Calculated properties

| formula | symmetry | system | functional | result | lab value |
|---|---|---|---|---|---|
| PbZnAsI | Pmm2, No. 25 | - | DFT (PBEsol) | ρ_calc 5.908 g cm⁻³; mean nearest-neighbor separation 2.587 angstrom; cell length a 4.217 angstrom; cell parameter along the b axis 4.252 angstrom; cell length c 7.437 angstrom; mean distance d_avg of the 4 nearest atoms from the Pb site 3.119 angstrom | - |
| HfTaSi₄ | F222, No. 22 | - | DFT (PBEsol) | ρ_calc 8.731 g cm⁻³; mean nearest-neighbor separation 2.578 angstrom; cell length a 4.895 angstrom; cell parameter along the b axis 8.395 angstrom; cell length c 8.735 angstrom; mean distance d_avg of the 14 nearest atoms from the Hf site 2.889 angstrom | - |
| GaPb₂BiO₆ | Fm-3m, No. 225 | - | DFT (PBE) | ρ_calc 9.437 g cm⁻³; mean nearest-neighbor separation 2.189 angstrom; cell length a 8.220 angstrom; mean distance d_avg of the 6 nearest atoms from the Ga site 1.994 angstrom | - |
| Mo3GeSi5 | Cm | - | DFT (PBE) | ρ_calc 6.674 g cm⁻³; mean nearest-neighbor separation 2.608 angstrom; cell length a 8.567 angstrom; cell parameter along the b axis 3.235 angstrom; cell length c 9.714 angstrom; conventional-cell β 112.2 ° | - |
| Pt₃TeO₆ | R3, No. 146 | - | DFT (PBEsol) | ρ_calc 10.34 g cm⁻³; mean nearest-neighbor separation 2.026 angstrom; cell length a 5.094 angstrom; cell length c 17.35 angstrom; mean distance d_avg of the 6 nearest atoms from the Pt site 2.199 angstrom | - |
| YAu₄In | F-43m, No. 216 | - | DFT-LDA | ρ_calc 14.26 g cm⁻³; mean nearest-neighbor separation 2.889 angstrom; cell length a 7.730 angstrom; mean distance d_avg of the 6 nearest atoms from the Au site 2.733 angstrom | - |
| Pd₃Ru | Pm-3m, No. 221 | - | DFT (PBE) | ρ_calc 11.73 g cm⁻³; mean nearest-neighbor separation 2.761 angstrom; cell length a 3.904 angstrom; mean distance d_avg of the 12 nearest atoms from the Ru site 2.761 angstrom | - |
| ordered Mg₀.₇₅Cd₀.₂₅F₂ | Pm-3m, No. 221 | - | DFT (PBE) | ρ_calc 4.119 g cm⁻³; mean nearest-neighbor separation 2.210 angstrom; cell length a 5.143 angstrom; mean distance d_avg of the 8 nearest atoms from the Mg site 2.202 angstrom | - |
| MoIrAgCu | P3m1 | - | DFT (PBE) | ρ_calc 12.56 g cm⁻³; mean nearest-neighbor separation 2.696 angstrom; cell length a 2.783 angstrom; cell length c 9.060 angstrom; mean distance d_avg of the 12 nearest atoms from the Mo site 2.734 angstrom | - |
| La₂LuAl₃O₉ | Cmmm, No. 65 | - | DFT (PBE) | ρ_calc 7.017 g cm⁻³; mean nearest-neighbor separation 2.026 angstrom; cell length a 5.334 angstrom; cell parameter along the b axis 15.97 angstrom; cell length c 3.766 angstrom; mean distance d_avg of the 12 nearest atoms from the Lu site 2.625 angstrom | - |
| YLuO₃ | P-3m1, No. 164 | - | DFT (PBE) | ρ_calc 7.840 g cm⁻³; mean nearest-neighbor separation 2.249 angstrom; cell length a 3.618 angstrom; cell length c 11.65 angstrom; mean distance d_avg of the 7 nearest atoms from the Y site 2.371 angstrom | - |
| B1 MgO | - | - | PBE+D3(BJ) | ρ_calc 3.593 g cm⁻³; mean nearest-neighbor separation 2.104 angstrom; cell length a 4.208 angstrom; mean distance d_avg of the 2 nearest atoms from the Mg site 2.104 angstrom | density 3.57 g/cm³ (periclase), a = 4.211 Å (periclase, powder, from nitrate calcined at 700 C, 90 nm crystallites) |
| ordered SrZr₀.₅Ti₀.₅O₃ | P4mm, No. 99 | - | DFT (PBE) | ρ_calc 5.032 g cm⁻³; mean nearest-neighbor separation 2.118 angstrom; cell length a 4.047 angstrom; cell length c 8.268 angstrom; mean distance d_avg of the 4 nearest atoms from the Sr site 2.672 angstrom | - |
| AsAlNP | R3m, No. 160 | - | DFT (PBE) | ρ_calc 3.607 g cm⁻³; mean nearest-neighbor separation 2.095 angstrom; cell length a 3.840 angstrom; cell length c 15.89 angstrom; mean distance d_avg of the 4 nearest atoms from the As site 2.257 angstrom | - |
| rutile-type NiF₂ | - | - | DFT (PBEsol) | ρ_calc 4.929 g cm⁻³; mean nearest-neighbor separation 1.981 angstrom; cell length a 4.629 angstrom; cell length c 3.040 angstrom; mean distance d_avg of the 6 nearest atoms from the Ni site 1.990 angstrom | density 4.72 g/cm³ (pycnometry in benzene), a = 4.65, c = 3.08 Å (rutile) |
| zinc-blende InP | F-43m | - | DFT (PBE) | ρ_calc 4.587 g cm⁻³; mean nearest-neighbor separation 2.578 angstrom; cell length a 5.955 angstrom; mean distance d_avg of the 4 nearest atoms from the In site 2.578 angstrom | density 4.8 g/cm³ (zincblende), a = 5.868 Å (zincblende, 77 K) |
| beta-quartz GeO2 | P6222 | - | DFT (PBEsol) | ρ_calc 3.522 g cm⁻³; mean nearest-neighbor separation 1.738 angstrom; cell length a 5.382 angstrom; cell length c 5.899 angstrom; mean distance d_avg of the 4 nearest atoms from the Ge site 1.738 angstrom | GeO2 (rutile structure, P42/mnm): density 6.279 g/cm³ (298 K) |
| Te₃MoO₁₂ | Pmm2, No. 25 | - | DFT (PBEsol) | ρ_calc 5.076 g cm⁻³; mean nearest-neighbor separation 1.875 angstrom; cell length a 5.358 angstrom; cell parameter along the b axis 10.71 angstrom; cell length c 3.822 angstrom; mean distance d_avg of the 5 nearest atoms from the Te site 1.903 angstrom | - |
| Ga₆SbAs₅ | P3m1, No. 156 | - | DFT (PBEsol) | ρ_calc 5.343 g cm⁻³; mean nearest-neighbor separation 2.471 angstrom; cell length a 4.047 angstrom; cell length c 20.04 angstrom; mean distance d_avg of the 4 nearest atoms from the Sb site 2.589 angstrom | - |
| CdZnO2 | R3m | - | DFT (PBE) | ρ_calc 5.962 g cm⁻³; mean nearest-neighbor separation 2.049 angstrom; cell length a 3.428 angstrom; cell length c 17.23 angstrom; mean distance d_avg of the 4 nearest atoms from the Cd site 2.201 angstrom | - |
| zinc-blende GaN | F-43m, No. 216 | - | DFT (PBEsol) | ρ_calc 6.117 g cm⁻³; mean nearest-neighbor separation 1.947 angstrom; cell length a 4.497 angstrom; shortest Ga nearest-neighbor distance 1.947 angstrom | density 6.095 g/cm³ (zincblende), a = 4.52 Å (β) |
| ordered In₀.₅Ga₀.₅S | P4/mmm, No. 123 | - | DFT (PBEsol) | ρ_calc 5.228 g cm⁻³; mean nearest-neighbor separation 2.695 angstrom; cell length a 3.828 angstrom; cell length c 5.389 angstrom; mean distance d_avg of the 6 nearest atoms from the S site 2.703 angstrom | - |
| CoCuAl | I4mm, No. 107 | - | DFT (PBEsol) | ρ_calc 7.174 g cm⁻³; mean nearest-neighbor separation 2.430 angstrom; cell length a 2.837 angstrom; cell length c 8.595 angstrom; mean distance d_avg of the 14 nearest atoms from the Cu site 2.639 angstrom | - |
| Hf₂ZrSe₆ | Immm, No. 71 | - | DFT (PBE) | ρ_calc 7.238 g cm⁻³; mean nearest-neighbor separation 2.793 angstrom; cell length a 4.351 angstrom; cell parameter along the b axis 6.624 angstrom; cell length c 14.68 angstrom; mean distance d_avg of the 4 nearest atoms from the Se site 2.847 angstrom | - |
| Sn₃S₂Se | P-3m1, No. 164 | - | DFT (PBEsol) | ρ_calc 5.655 g cm⁻³; mean nearest-neighbor separation 2.888 angstrom; cell length a 4.106 angstrom; cell length c 10.04 angstrom; mean distance d_avg of the 6 nearest atoms from the Sn site 2.902 angstrom | - |
| Cr6CdGe | Pm-3 | +0.8% biaxial strain in the (001) plane | DFT (PBEsol) | ρ_calc 8.222 g cm⁻³; mean nearest-neighbor separation 2.222 angstrom; smallest first-neighbour distance of chromium 2.085 angstrom; distance from Cr to its farthest first-shell neighbor 2.121 angstrom; out-of-plane strain normal to (001) -0.520 % | - |
| ScAlN2 | R-3m | - | DFT (PBE) | ρ_calc 4.158 g cm⁻³; mean nearest-neighbor separation 2.137 angstrom; cell length a 3.047 angstrom; cell length c 29.78 angstrom; mean distance d_avg of the 6 nearest atoms from the Al site 2.102 angstrom | - |
| ordered Al₀.₂₅In₀.₇₅Sb₀.₂₅P₀.₇₅ | R3m, No. 160 | - | DFT (PBEsol) | ρ_calc 4.659 g cm⁻³; mean nearest-neighbor separation 2.492 angstrom; cell length a 8.367 angstrom; cell length c 10.34 angstrom; mean distance d_avg of the 4 nearest atoms from the P site 2.531 angstrom | - |
| PtPbSeTe | P4/mmm | - | r2SCAN meta-GGA | ρ_calc 10.21 g cm⁻³; mean nearest-neighbor separation 2.885 angstrom; cell length a 4.079 angstrom; cell length c 5.953 angstrom; mean distance d_avg of the 6 nearest atoms from the Pb site 2.915 angstrom | - |
| Mg3CdCu4O8 | Pm | - | DFT (PBEsol) | ρ_calc 4.923 g cm⁻³; mean nearest-neighbor separation 1.953 angstrom; cell length a 5.567 angstrom; cell parameter along the b axis 3.253 angstrom; cell length c 10.75 angstrom; conventional-cell β 100.4 ° | - |
| Sn₃Se₂ | P2₁/m, No. 11 | - | DFT (PBE) | ρ_calc 5.801 g cm⁻³; mean nearest-neighbor separation 2.845 angstrom; cell length a 7.938 angstrom; cell parameter along the b axis 4.161 angstrom; cell length c 9.151 angstrom; conventional-cell β 103.2 ° | - |
| WTeO6 | P4/mmm | - | DFT (PBE) | ρ_calc 6.038 g cm⁻³; mean nearest-neighbor separation 1.911 angstrom; cell length a 3.828 angstrom; mean distance d_avg of the 6 nearest atoms from the Te site 1.915 angstrom | - |